{"formula": "amorphous SiO2 with 4.1 OH/nm²", "case": "reaction O-H* + Ru(tmm)(CO)3 → O-Ru(CO)3(tmm·H)* (Ru(tmm)(CO)3 = tricarbonyl(trimethylenemethane)ruthenium) at a full inhibitor layer of butanoic acid (bound by nPrCOOH + OH* → C4H7O2* + H2O; 3.4 per nm²), 1.45 nm² cell, gas at 10 Pa", "xc": "transition-state theory on rev-vdW-DF2//r2SCAN+rVV10", "remark": "not checked against measurements; an unconfirmed saddle; one patch of a glass that a learned potential made; the slab has a lower form; with estimated vibrations", "log10 of the rate constant of the reaction from the adsorbed state in s⁻¹ (250 °C)": -6.1}
{"formula": "amorphous HfO2 with 6.7 OH per nm²", "case": "reaction O-[C4H12NSi]* + Hf(MeCp)2Me2 → O-Hf(MeCp)2Me* + [C4H12NSi]Me (Hf(MeCp)2Me2 = dimethylbis(methylcyclopentadienyl)hafnium) at a full inhibitor layer of bis(dimethylamino)dimethylsilane (bound by SiMe2(NMe2)2 + H* → SiC4H12N* + C2H7N; 1.7 per nm²), 1.19 nm² cell, gas at 10 Pa", "xc": "transition-state theory on HSE06-D3(BJ)//r2SCAN+rVV10", "remark": "not checked against measurements; crowded by its periodic images; from a constrained structure, not a true saddle; one patch of a glass that a learned potential made; other bonds change too; with estimated vibrations", "log10 of the rate constant of the reaction from the adsorbed state in s⁻¹ (250 °C)": -24.9}
{"formula": "model native oxide of Cu: Cu2O(100), bridging OH coverage 5.6 per nm²", "case": "reaction Hf(NMe2)4 → Hf(NMe2)3* + NMe2* (Hf(NMe2)4 = tetrakis(dimethylamido)hafnium) at a full inhibitor layer of butylphosphonic acid (bound by BuPO3H2 + OH* → PC4H10O3* + H2O; 5.6 per nm²), 1.43 nm² cell, gas at 10 Pa", "xc": "transition-state theory on HSE06-D3(BJ)//r2SCAN+rVV10", "remark": "not checked against measurements; a surface atom is drawn up, over an unknown barrier; an inhibitor lifts off the surface, over an unknown barrier; from a constrained structure, not a true saddle; includes a rearrangement of the surface; its electronic state is in doubt; with estimated vibrations", "log10 of the rate constant of the reaction from the adsorbed state in s⁻¹ (250 °C)": -59.1}
{"formula": "clean Ru(0001)", "case": "reaction HfCpCl3 → Hf(C5H5)Cl2* + Cl* (HfCpCl3 = trichloro(cyclopentadienyl)hafnium) at a full inhibitor layer of acetic acid (bound by AcOH → C2H3O2* + ½ H2; 7.6 per nm²), less one molecule per cell,, 1.57 nm² cell, gas at 10 Pa", "xc": "transition-state theory on optB88-vdW//r2SCAN+rVV10", "remark": "not checked against measurements; from a constrained structure, not a true saddle; the inhibitors move aside, over an unknown barrier; with estimated vibrations", "log10 of the rate constant of the reaction from the adsorbed state in s⁻¹ (250 °C)": -17.9}
{"formula": "clean W(110)", "case": "reaction [C6H13S]* + Mo(CO)6 → [C6H13S]Mo(CO)5* + CO at a full inhibitor layer of hexanethiol (bound by HexSH → C6H13S* + ½ H2; 6.1 per nm²), less one molecule per cell,, 1.48 nm² cell, gas at 10 Pa", "xc": "transition-state theory on optB88-vdW//r2SCAN+rVV10", "remark": "not checked against measurements; a lower path may exist; from a constrained structure, not a true saddle; the reference layer relaxed to a lower form; the top may be a constrained point on the way into the layer; with estimated vibrations", "log10 of the rate constant of the reaction from the adsorbed state in s⁻¹ (250 °C)": -20.7}
{"formula": "amorphous Al2O3 with 7.2 OH/nm²", "case": "reaction O-H* + Mo(NtBu)2(NMe2)2 → O-Mo(NtBu)2(NMe2)* + HNMe2 (Mo(NtBu)2(NMe2)2 = bis(tert-butylimido)bis(dimethylamido)molybdenum) at a full inhibitor layer of ethanol (bound by EtOH + OH* → C2H5O* + H2O; 5.4 per nm²), less one molecule per cell,, 1.11 nm² cell, gas at 10 Pa", "xc": "transition-state theory on ωB97M-V//r2SCAN+rVV10", "remark": "not checked against measurements; crowded by its periodic images; from a constrained structure, not a true saddle; one patch of a glass that a learned potential made; the slab has a lower form; the top may be a constrained point on the way into the layer; with estimated vibrations", "log10 of the rate constant of the reaction from the adsorbed state in s⁻¹ (250 °C)": -13.9}
{"formula": "amorphous Si3N4 with 4.3 NH2 and 4.3 NH per nm²", "case": "reaction [C2F3O2]* + Ru(EtCp)2 → EtCp* + [C2F3O2]Ru(EtCp) (Ru(EtCp)2 = bis(ethylcyclopentadienyl)ruthenium) at a full inhibitor layer of CF3COOH (bound by CF3COOH + NH2* → C2O2F3* + NH3; 3.4 per nm²), less one molecule per cell,, 1.16 nm² cell, gas at 10 Pa", "xc": "transition-state theory on optB88-vdW//r2SCAN+rVV10", "remark": "not checked against measurements; from a constrained structure, not a true saddle; its edge-sharing tetrahedra may be unusually reactive; one patch of a glass that a learned potential made; the slab has a lower form; with estimated vibrations", "log10 of the rate constant of the reaction from the adsorbed state in s⁻¹ (250 °C)": -33.3}
{"formula": "H/Si0.5Ge0.5(100)-(2×1) (two H per dimer, one on each atom)", "case": "reaction Ge2H6 → GeH3* + GeH3* (opening one of the surface's Si-Ge bonds), 1.22 nm² cell, gas at 10 Pa", "xc": "transition-state theory on optB88-vdW//r2SCAN+rVV10", "remark": "r2SCAN+rVV10 missed its lab check on sticking probabilities; a lower path may exist; one random arrangement of the alloy; with estimated vibrations", "log10 of the rate constant of the reaction from the adsorbed state in s⁻¹ (250 °C)": -9.4}